First-principles data

compound & space group & system & theory & remark & result & observed \\
\hline
L10 PdZn & P4/mmm, tetragonal & - & vdW-DF3-opt1 & - & calculated VBM–CBM gap 0.00 eV & - \\
tetragonal SbTe$_{3}$ & P4/mmm, tetragonal & - & HSE & doubtful & density of states within about 0.2 eV of the Fermi energy 0.439 states/eV per atom; average v$_{F}$ 14.41 10⁵ m/s & - \\
MgGaAlSeSTe2 & P1 & +1.5% biaxial strain in the (010) plane & MACE-MPA-0 (machine-learned potential) & - & mean atomic volume 29.5 Å^3/atom & - \\
InAl2N3 & P-3m1 & +1% uniaxial strain along [1-100] & GGA-PBEsol & - & strain energy E$_{s}$ 1.073 meV/atom; σ (uniaxial, tension positive) 3.643 GPa & - \\
orthorhombic Rb$_{2}$VCl$_{3}$F & Immm, orthorhombic & - & r²SCAN & not the ground state & calculated VBM–CBM gap 1.33 eV & - \\
RuRhAl2 & P4/mmm & - & r²SCAN & - & lattice constant a 4.203 Å; lattice parameter c 2.988 Å; theoretical density 8.115 g cm⁻³; mean distance to the closest neighbouring atom 2.578 Å & - \\
CsNa2InCl6 & R3 & - & r²SCAN & - & lowest q = 0 optical phonon frequency ν$_{opt}$ (minus sign if imaginary) 28.04 1/cm; mean clamped-ion dielectric constant 2.622; static refractive index n(0) averaged over directions 1.619; extraordinary minus ordinary refractive index -0.011 & - \\
wurtzite gallium antimonide & P6$_{3}$mc, hexagonal & - & r²SCAN & doubtful & c-axis phonon thermal conductivity κ$_{ph}$ at T = 300 K 27.55 W/(m·K) & GaSb (zincblende, F-43m): thermal conductivity 0.35 W/(cm K) (300 K) \\
rhombohedral lanthanum fluoride selenide & R-3m, rhombohedral & - & GGA-PBEsol & - & lowest q = 0 optical phonon frequency ν$_{opt}$ (minus sign if imaginary) 24.22 1/cm; mean clamped-ion dielectric constant 5.422; static refractive index n(0) averaged over directions 2.328; extraordinary minus ordinary refractive index 0.056 & - \\
monoclinic HfZr$_{2}$S$_{6}$ & C2/m, monoclinic & - & r2SCAN+D3(BJ) & - & average distance between Zr and its 6 nearest neighbours 2.562 Å & - \\
Pb2CdS2Se & I4/mmm & - & SCAN & - & calculated minimum direct band gap 1.228 eV & - \\
wurtz-stannite Cu$_{2}$CdSiSe$_{4}$ & - & under uniaxial strain of +1% in the [100] direction & DD-PBE0 & - & calculated VBM–CBM gap 1.29 eV & - \\